| compound | symmetry | theory | remark | intrinsic carrier density at 300 K [per cm³] | intrinsic carrier density at 600 K [per cm³] | intrinsic carrier density at 900 K [per cm³] |
|---|---|---|---|---|---|---|
| DyIrSi3 | #107 | r²SCAN + spin-orbit coupling | The undoped crystal's own electrons and holes change the coefficient by 10 μV/K or more up to 10²¹ per cm³ at 300 K, up to 10²¹ at 600 K and up to 10²¹ at 900 K, and the second set's often at heavier doping and lower temperature too. Those values hang on the overlap, and on giving electrons and holes the same relaxation time. In the DFT code and without spin-orbit coupling, HSE06 gives these bands no gap | 3.4e+21 | 3.4e+21 | 3.5e+21 |
| InBi | #129 | r²SCAN + spin-orbit coupling | The undoped crystal's own electrons and holes change the coefficient by 10 μV/K or more up to 10²⁰ per cm³ at 300 K, up to 10²¹ at 600 K and up to 10²¹ at 900 K, and the second set's often at heavier doping and lower temperature too. Those values hang on the overlap, and on giving electrons and holes the same relaxation time. r2SCAN can close a real gap. HSE06 gives these bands no gap | 2.2e+20 | 2.6e+20 | 3.4e+20 |